DFT results

1. Si at the Σ5 (310)[001] symmetric tilt grain boundary of Al (fcc), 0.99 solute atoms per nm²: DFT (PBEsol) (remark: the same calculation in r2SCAN missed its lab check) segregation energy at the most favorable segregation site, referenced to the lowest-energy bulk Al site (negative means segregation is favorable) -0.21 eV
2. Y silicate Y-O scission by OH⁻ (Y(OH)2(H2O)-OSi(OH)3 cluster, aqueous phase), 3 further explicit waters, etchant at 1 mol/L, hydrolysis: LC-ωPBE-D3(BJ)/SMD//B3LYP-D4 (remark: this method missed its lab check; the change with temperature is unreliable; the metal has fewer neighbors than in many solids, so may react far more easily than its film; the metal may hold too few waters; ωB97M-V's barriers on metals are below measured ones; forms with a further bridge, which can be much lower, were left out) log10 of the per-bond transition state theory rate in s⁻¹ at 80 °C in 1 M etchant 7.8
3. lone cesium atom on a free-standing one-layer 1H-WS2 membrane with one missing S atom in the top face: rev-vdW-DF2 on r2SCAN+rVV10 geometries (remark: not checked against measurements) penetration barrier from above, relative to the landing site 13.05 eV, through-sheet diffusion barrier from below, starting at the landing site 12.64 eV
4. trifluoroacetylacetone (enol) adsorbed on Ru(0001), with a full layer of H in fcc hollows, coverage 0.99 per nm², intact: r2SCAN+rVV10 Q_Bader(adsorbate), net -0.04 e, change in surface work function due to the adsorbate -0.18 eV
5. isolated slab of 5 cation layers cleaved from bulk Fm-3m fluorite CeO2 parallel to (111), with 7 H2O taken up on each face per 51 Å² cell: r2SCAN+rVV10 (remark: this method missed its lab check) E_surf (mean of both faces, relative to the crystal and free H2O at 0 K) -0.75 J/m², ΔE per adsorbed H2O with respect to the clean film (negative when adsorption is favored) -0.820 eV
6. ZrAl3 (space group I4/mmm), (110) surface, outer planes as cut: Al4/Al2Zr2/Al4/Al2Zr2 at depths of 0.0/1.4/2.8/4.3 Å, axes: 4.0 × 4.0 × 17.3 Å: optB88-vdW//rev-vdW-DF2 (remark: not checked against measurements) E_surf (at mid-range chemical potentials) 1.29 J/m²
7. quartz (SiO2) (space group #154), Fe_i defect, net spin 3 μB at charge -1 and 2 μB at charge -2, in a metastable form at charge -2: hybrid DFT (HSE06) (-2/-1) CTL above the VBM 7.15 eV, (-2/-1) CTL below the CBM 0.67 eV
8. decomposition of chemisorbed or physisorbed SiCl3N(CH3)2 to surface-bound SiCl2N(CH3)2 and Cl on Ni/Si-terminated NiSi(111): rev-vdW-DF2 (remark: the saddle is mainly another motion than the bond's breaking) r(Si···Cl) of the scissile bond in the transition structure 2.10 Å, transition-state imaginary-mode wavenumber with immobile slab atoms, sign dropped 68 cm-1, q_ads(TS), net Bader charge -0.38 e, ZPE difference between transition state and initial state -0.02 eV